{"compound": "monoclinic Sr2ZnO2Br2", "space_group": "C2/m, #12", "system": "biaxial ε∥ = -1%, (100) plane", "method": "DFT (r2SCAN)", "longest O–X distance (X = first-shell neighbor) [Å]": 1.794, "lattice strain perpendicular to the (100) planes [%]": 0.727}
{"compound": "orthorhombic KAuO2", "space_group": "Cmcm, #63", "system": "biaxial ε∥ = +1.5%, (001) plane", "method": "DFT (r2SCAN)", "longest O–X distance (X = first-shell neighbor) [Å]": 2.011, "lattice strain perpendicular to the (001) planes [%]": -0.388}
{"compound": "monoclinic ZnWO4", "space_group": "P2/c, #13", "system": "uniaxial strain ε = +1% along [010]", "method": "hybrid DFT (HSE06)", "longest O–X distance (X = first-shell neighbor) [Å]": 2.141, "average transverse strain [%]": -0.265}
{"compound": "orthorhombic MgZn3O4", "space_group": "Cmmm, #65", "system": "uniaxial strain ε = -2.4% along [100]", "method": "DFT (r2SCAN)", "longest O–X distance (X = first-shell neighbor) [Å]": 2.190, "average transverse strain [%]": 0.732}
{"compound": "orthorhombic Ta2O5", "space_group": "Cmmm, #65", "system": "3 GPa", "method": "DFT-PBEsol", "longest O–X distance (X = first-shell neighbor) [Å]": 2.186, "relative volume change [%]": -1.264}
{"compound": "α-Bi2SeO5", "space_group": "Aem2, #39", "system": "biaxial ε∥ = -0.8%, (100) plane", "method": "r²SCAN+D3(BJ)", "longest O–X distance (X = first-shell neighbor) [Å]": 2.435, "lattice strain perpendicular to the (100) planes [%]": 0.698}
{"compound": "thortveitite-type In2Si2O7", "system": "uniaxial strain ε = -1% along [001]", "method": "hybrid DFT (HSE06)", "longest O–X distance (X = first-shell neighbor) [Å]": 1.632, "average transverse strain [%]": 0.343}
{"compound": "ZrTiGe2O8", "space_group": "Immm", "method": "hybrid DFT (HSE06)", "longest O–X distance (X = first-shell neighbor) [Å]": 2.072}
{"compound": "BaAl2O4", "space_group": "Ama2", "system": "+1% biaxial strain in the (001) plane", "method": "DFT (r2SCAN)", "longest O–X distance (X = first-shell neighbor) [Å]": 1.757, "lattice strain perpendicular to the (001) planes [%]": -0.804}
{"compound": "orthorhombic Ba3SrHf4O12", "space_group": "Amm2, #38", "method": "DFT-PBEsol", "longest O–X distance (X = first-shell neighbor) [Å]": 2.091}
{"compound": "monoclinic Rb2Zn2OSe2", "space_group": "C2/m, #12", "system": "uniaxial strain ε = -2% along [100]", "method": "DFT (r2SCAN)", "longest O–X distance (X = first-shell neighbor) [Å]": 1.877, "average transverse strain [%]": 0.508}
{"compound": "monoclinic AgMnO2", "space_group": "C2/m, #12", "system": "biaxial ε∥ = +2%, (100) plane", "method": "DFT (r2SCAN)", "remark": "not the ground state", "longest O–X distance (X = first-shell neighbor) [Å]": 2.245, "lattice strain perpendicular to the (100) planes [%]": -2.484}
{"compound": "monoclinic Ba2SrPbPt2O6", "space_group": "Cm, #8", "system": "biaxial ε∥ = -1.6%, (010) plane", "method": "hybrid DFT (HSE06)", "longest O–X distance (X = first-shell neighbor) [Å]": 2.049, "lattice strain perpendicular to the (010) planes [%]": 0.715}
{"compound": "In5GaAl2O12", "space_group": "P1", "method": "DFT (r2SCAN)", "remark": "doubtful: the result may have an error that comes from the set-up or the analysis", "longest O–X distance (X = first-shell neighbor) [Å]": 2.266}
{"compound": "Ca2CuO3", "space_group": "Immm", "system": "+1.5% uniaxial strain along [001]", "method": "DFT (r2SCAN)", "longest O–X distance (X = first-shell neighbor) [Å]": 1.961, "average transverse strain [%]": -0.430}
{"compound": "orthorhombic CuGeO3", "space_group": "Pmma, #51", "system": "uniaxial strain ε = -0.5% along [010]", "method": "r²SCAN+D3(BJ)", "remark": "not the ground state", "longest O–X distance (X = first-shell neighbor) [Å]": 1.930, "average transverse strain [%]": 0.174}
{"compound": "orthorhombic Sr2Ta2O7", "space_group": "Cmcm, #63", "system": "10 GPa", "method": "DFT (r2SCAN)", "longest O–X distance (X = first-shell neighbor) [Å]": 2.117, "relative volume change [%]": -6.912}
{"compound": "CaCl2-type PtO2", "system": "uniaxial strain ε = -3% along [001]", "method": "hybrid DFT (HSE06)", "longest O–X distance (X = first-shell neighbor) [Å]": 1.992, "average transverse strain [%]": 0.966}
{"compound": "orthorhombic K2TaNbO6", "space_group": "Imm2, #44", "method": "DFT (r2SCAN)", "longest O–X distance (X = first-shell neighbor) [Å]": 2.117}
{"compound": "NiSbO2", "space_group": "C2221", "system": "+1% uniaxial strain along [100]", "method": "DFT (r2SCAN)", "longest O–X distance (X = first-shell neighbor) [Å]": 2.273, "average transverse strain [%]": -0.372}
{"compound": "orthorhombic Ba4P2O", "space_group": "Cmce, #64", "system": "biaxial ε∥ = -1%, (001) plane", "method": "DFT (r2SCAN)", "longest O–X distance (X = first-shell neighbor) [Å]": 2.945, "lattice strain perpendicular to the (001) planes [%]": 0.979}
{"compound": "SO2", "space_group": "P212121", "system": "at 8 GPa", "method": "r²SCAN+D3(BJ)", "longest O–X distance (X = first-shell neighbor) [Å]": 1.452, "relative volume change [%]": -27.04}
{"compound": "monoclinic CuNbO3", "space_group": "C2/m, #12", "system": "biaxial ε∥ = +1.6%, (001) plane", "method": "DFT (r2SCAN)", "longest O–X distance (X = first-shell neighbor) [Å]": 2.085, "lattice strain perpendicular to the (001) planes [%]": -0.457}
{"compound": "monoclinic BiGaO3", "space_group": "Cm, #8", "system": "3 GPa", "method": "DFT (r2SCAN)", "longest O–X distance (X = first-shell neighbor) [Å]": 1.964, "relative volume change [%]": -3.260}
{"compound": "β-SeO2", "space_group": "Pmc21, #26", "method": "r²SCAN+D3(BJ)", "longest O–X distance (X = first-shell neighbor) [Å]": 1.808}
{"compound": "monoclinic CaNb2O6", "space_group": "C2/m, #12", "system": "biaxial ε∥ = -0.5%, (001) plane", "method": "DFT (r2SCAN)", "longest O–X distance (X = first-shell neighbor) [Å]": 2.231, "lattice strain perpendicular to the (001) planes [%]": 0.504}
{"compound": "orthorhombic TiGeO4", "space_group": "Cmmm, #65", "system": "uniaxial strain ε = -1.5% along [001]", "method": "DFT (r2SCAN)", "longest O–X distance (X = first-shell neighbor) [Å]": 1.998, "average transverse strain [%]": 0.488}
{"compound": "orthorhombic MnPd2PtO6", "space_group": "Cmmm, #65", "system": "biaxial ε∥ = +0.75%, (001) plane", "method": "DFT (r2SCAN)", "longest O–X distance (X = first-shell neighbor) [Å]": 2.123, "lattice strain perpendicular to the (001) planes [%]": -1.090}
{"compound": "Sn3Pb5O12", "space_group": "P1", "system": "-0.5% biaxial strain in the (001) plane", "method": "DFT (r2SCAN)", "longest O–X distance (X = first-shell neighbor) [Å]": 2.365, "lattice strain perpendicular to the (001) planes [%]": 0.422}
{"compound": "monoclinic K2Cd2OSe2", "space_group": "C2/m, #12", "system": "biaxial ε∥ = -1.5%, (010) plane", "method": "hybrid DFT (HSE06)", "longest O–X distance (X = first-shell neighbor) [Å]": 2.101, "lattice strain perpendicular to the (010) planes [%]": 0.774}
{"compound": "orthorhombic RbO2Cl", "space_group": "Cmcm, #63", "method": "DFT (r2SCAN)", "longest O–X distance (X = first-shell neighbor) [Å]": 1.573}
{"compound": "two-layer pseudowollastonite (CaSiO3)", "space_group": "C2/c", "system": "+1% biaxial strain in the (001) plane", "method": "DFT (r2SCAN)", "longest O–X distance (X = first-shell neighbor) [Å]": 1.669, "lattice strain perpendicular to the (001) planes [%]": -0.843}